crystal & case & theory & remark & result \\
\hline
H-covered Si(001)-2×1, strained by +3.0% in its plane & neutral Pb atom on Si's site, 2.51 nm² cell & HSE06-D3(BJ)//r2SCAN+rVV10 & r2SCAN+rVV10 missed its lab check & segregation energy from the ninth atomic layer to the top atomic layer (negative if favourable) 0.07 eV; segregation energy from the ninth atomic layer to the second atomic layer (negative if favourable) -0.22 eV; segregation energy from the ninth atomic layer to the third atomic layer (between the dimer rows) (negative if favourable) -0.37 eV; segregation energy from the ninth atomic layer to the third atomic layer (under a dimer row) (negative if favourable) 0.20 eV; segregation energy from the ninth atomic layer to the fourth atomic layer (between the dimer rows) (negative if favourable) -0.25 eV; segregation energy from the ninth atomic layer to the fourth atomic layer (under a dimer row) (negative if favourable) 0.22 eV \\
Br/Si(001)-(2×1) & neutral S atom on Si's site, 2.36 nm² cell & rev-vdW-DF2//r2SCAN+rVV10 & r2SCAN+rVV10 missed its lab check; includes a rearrangement of the surface; other bonds change too & segregation energy from the ninth atomic layer to the top atomic layer (negative if favourable) 0.02 eV \\